Ir2Ba2BGe2 in C2/m, No. 12 was studied in r²SCAN, where its cell length a equals 11.87 Å, its b equals 4.327 Å, its c equals 7.863 Å, its volumetric mass density equals 8.234 g/cm³, its mean nearest-neighbour (NN) spacing equals 2.414 Å and its conventional-cell β equals 125.5 °.

Within r²SCAN, In substituting for Mn in Cu3Au-type Ni3Mn (1 out of 8) is found to have a substitutional energy of 0.86 eV.

The (110) facet of BaGa2Ge2 (barium gallium germanide) in Cmcm, No. 63 (12.2 Å thick film) was studied in r²SCAN, where its γ_surf equals 0.82 J/m2.

Within GGA-PBEsol, the (110) surface of Sr2CaBN3 in P4/mmm (13.0 Å film) is found to have a γ_surf of 0.52 J/m2.

Within r²SCAN, Ba3Hf2VO9 in P-3m1 is found to have a cell length a of 5.785 Å and a c of 7.108 Å.

Within BEEF-vdW, Ti substituting for Yb in C15 Co2Yb (12.5% Ti-doped) (remark: doubtful; 4f moments left out) is found to have a mean density of states in a window of roughly ±0.4 eV centred on EF of 1.165 states/eV per atom, a DOS spin polarization near EF of -63.73 %, a net μ_spin per cell of 18.8 μB and a largest atomic spin magnetic moment of 1.401 μB.

Within DFT-LDA, Al substituting for Ga in Ir7Ga in Fm-3m (1 in 4) is found to have a mean density of states in a window of roughly ±0.4 eV centred on EF of 0.814 states/eV per atom.

Zn substituting for Pd in Pd4NiAlP (palladium nickel aluminum phosphide) in P4/mmm, No. 123 (1 out of 16) was studied in r2SCAN+rVV10, where its substitutional energy equals 0.94 eV.

Neutral H in an interstitial position in YRuPdSi2 (yttrium ruthenium palladium silicide) in I-4m2, No. 119 (25 atoms/cell) was studied in TM, where its mean density of states in a window of roughly ±0.4 eV centred on EF equals 0.428 states/eV per atom.

The (100) facet of Sc6Zr2O (scandium zirconium oxide) in C2/m, No. 12 (5.8 Å thick film) was studied in r²SCAN, where its WF equals 3.35 eV.

SrCa3Ge2 (strontium calcium germanide) in Pmc21, No. 26 was studied in r²SCAN, where its average electron effective mass equals 0.25 m_0.

P2S7 in P-1, No. 2 was studied in HSE06+D3, where its cell length a equals 6.256 Å, its b equals 6.522 Å and its c equals 11.33 Å.

Within HSE, MgCdGe (magnesium cadmium germanide) in F-43m, No. 216 is found to have a computed Eg of 0.00 eV.

Se substituting for S (next to 3 Mo) in Mo3WS4Te4 in P-6m2, No. 187 (1 out of 16) was studied in DFT-LDA (remark: doubtful: it includes the strain energy of another functional's geometry), where its substitutional energy equals 0.57 eV.

Within HSE, a neutral As monovacancy in Ni9Ge2As in P4/mmm, No. 123 (48-atom cell, chemical potentials of the pure elements) (remark: doubtful: it includes the strain energy of another functional's geometry) is found to have a formation energy E_f of 3.00 eV.

The (110) facet of Mn-Fe-Ni compound Mn4FeNi5 in P4/mmm, No. 123 (7.7 Å thick film) was studied in PET-OMat-S (machine-learned potential), where its γ_surf equals 1.90 J/m2.

Within GGA-PBEsol, Si substituting for Ga in Pt-Ga-Al compound Pt2Ga2Al in P-3m1, No. 164 (1 out of 18) is found to have a substitutional energy of 0.28 eV.

Within PET-OMAD-S (machine-learned potential), the Sc-Zr-Bi compound ScZr2Bi in Cmcm, No. 63 is found to have a lowest ω_opt(Γ) (< 0 if imaginary) of 50.69 1/cm.

the Ru-Ni-Ir-Co compound Ru5Ni5IrCo in Imm2, No. 44 was studied in r²SCAN, where its formation energy per atom equals 0.14 eV per atom.

Within vdW-DF2, the (100) facet of LaCuNiGe2 (lanthanum copper nickel germanide) in P4/nmm, No. 129 (4.2 Å thick film) is found to have a mean density of states in a window of roughly ±0.2 eV centred on EF of 0.586 states/eV per atom.

As substituting for Se (next to 1 Nb and 2 Zr) in a sheet of Zr2NbSe6 (1 in 18) was studied in GGA-PBEsol, where its substitutional energy equals 1.35 eV.

Nb2Sn3S10 (niobium tin sulfide) in C2/m, No. 12 was studied in r²SCAN, where its computed smallest valence-to-conduction band gap at the same k-point equals 0.323 eV.

The (11-20) facet of CaIn2Ge2 (calcium indium germanide) in P-3m1, No. 164 (8.9 Å thick film) was studied in HSE (remark: doubtful: it includes the strain energy of another functional's geometry), where its γ_surf equals 0.67 J/m2.

The (10-10) surface of YAuO2 in P63/mmc (15.3 Å film) was studied in GGA-PBEsol, where its ionization potential equals 5.49 eV.

Within GGA-PBEsol, the (010) facet of Ta-W-Mo compound TaWMo2 in Immm, No. 71 (11.2 Å thick film) is found to have a γ_surf of 3.21 J/m2.

Te substituting for Se (site 1 of 5) in Ta2W3S5Se5 in Cm (1 in 15) was studied in rVV10, where its mean density of states in a window of roughly ±0.4 eV centred on EF equals 0.285 states/eV per atom.

Within r²SCAN, Cu3Au2Sn in C2 (remark: doubtful: two programs disagree under PBEsol) is found to have a 589 nm extinction coefficient of 3.865 and a real part of the complex refractive index at 193 nm of 1.375.

The (110) surface of CdSiN2 in I-42d (13.5 Å film) was studied in HISS+SOC, where its computed Eg equals 3.38 eV.

Within r²SCAN, BiAgCs2I5Br in I4mm, No. 107 is found to have a volumetric mass density of 4.967 g/cm³, a mean nearest-neighbour (NN) spacing of 3.198 Å, a cell length a of 8.576 Å, a c of 11.79 Å, a mean bond length at the Br site for 2-fold coordination of 2.859 Å and a mean bond length at the I site for 2-fold coordination of 3.034 Å.

InGa5P6 (indium gallium phosphide) in P2, No. 3 was studied in SOGGA, where its computed largest eigenvalue gap in the neighborhood of the Fermi level equals 1.384 eV and its computed electronic gap between occupied and empty levels equals 1.384 eV.

ScMgNO in P4/mmm, No. 123 was studied in HSE, where its cell length a equals 3.108 Å, its c equals 4.355 Å, its volumetric mass density equals 3.919 g/cm³, its mean nearest-neighbour (NN) spacing equals 2.178 Å and its mean bond length at the Sc site for 6-fold coordination equals 2.191 Å.

Within r2SCAN+D3(BJ), a neutral Pt monovacancy (next to 4 Se and 2 Te) in a sheet of Pt2Se3Te (24 atoms/cell) is found to have a height difference Δz between the highest and lowest atoms of 8.348 Å, an average outward displacement of the defect's nearest neighbors of -0.120 Å and a maximum host-atom displacement of 0.853 Å.